Calculated properties

* GaInSTe [Pm, No. 6]: HSE06 hybrid DFT calculated widest gap near the Fermi level 1.442 eV, calculated gap between filled and empty levels 1.442 eV
* HfZrPd$_2$Ge$_4$ (hafnium zirconium palladium germanide) [P4mm, No. 99]: HSE06 hybrid DFT density of states within about 0.4 eV of the Fermi level 0.419 states/eV per atom
* Cu9GaAl2 [P4/mmm], Cd substituting for Al, 1 in 8: r2SCAN meta-GGA lattice constant a 3.656 Å, lattice constant c 10.97 Å, mean distance from the doped site to its 12 nearest neighbours 2.650 Å, change in volume per atom 1.044 %
* TaNb$_4$C$_5$ (tantalum niobium carbide) [R-3m, No. 166], neutral niobium vacancy (site 2 of 2), simulation box of 40 atoms: r2SCAN meta-GGA density of states within about 0.4 eV of the Fermi level 0.310 states/eV per atom
* BaYB$_{12}$ (barium yttrium boride) [P4/mmm, No. 123]: r2SCAN+rVV10+SOC density of states within about 0.4 eV of the Fermi level 0.067 states/eV per atom
* In$_5$N$_4$P(11-20) [R3m, No. 160], 3.6 Å thick film: HSE12 electron affinity 3.70 eV
* TaNbVC2 [R3m], B substituting for C (next to 3 Ta and 3 V), 1 in 14: PBEsol+DMFT largest lasting moment of a d shell in the paramagnet 0.101 μB, largest instantaneous moment of a d shell 1.752 μB
* Ba$_2$SrGe$_6$ (barium strontium germanide) [Immm, No. 71]: WC density of states within about 0.4 eV of the Fermi level 0.319 states/eV per atom
* Fe$_4$Ge (iron germanide) [I4/m, No. 87], (110) slab, 8.7 Å thick film: DFT (PBEsol) surface energy 3.12 J/m²
* LaNiCuSi$_2$ (lanthanum nickel copper silicide), (100) thin film, roughly 8 angstroms thick, using the ordered phase's crystallographic axes, outermost copper atoms replaced by silver: DFT (PBEsol) density of states within about 0.2 eV of the Fermi level 0.585 states/eV per atom
* HfZrNi$_4$ intermetallic [F-43m, No. 216], neutral hafnium-on-zirconium antisite, simulation box of 24 atoms: DFT (PBEsol) density of states within about 0.4 eV of the Fermi level 0.872 states/eV per atom
* W2Rh9Zn [P4/mmm], Pd substituting for Rh (site 4 of 4), 11.1% Pd: optB86b-vdW density of states within about 0.4 eV of the Fermi level 0.788 states/eV per atom
* GdFe2B2 [I4/mmm], (101) surface, 13.4 Å film: DFT (PBEsol) calculated band gap 0.00 eV
* WRu3Si2 [P4/mmm], Ge substituting for Si, 25% Ge: DFT-LDA density of states within about 0.4 eV of the Fermi level 0.446 states/eV per atom
* HfMoN$_2$ (hafnium molybdenum nitride) [Pnma, No. 62]: PET-OMat-S (machine-learned potential) volume 10.9 Å³ per atom
* In4Ga3BP8 [P2], neutral In vacancy (site 2 of 4), 32-atom cell: DD-r2SCANH calculated widest gap near the Fermi level 0.365 eV, calculated gap between filled and empty levels 0.000 eV, largest spin moment on one atom 0.211 μB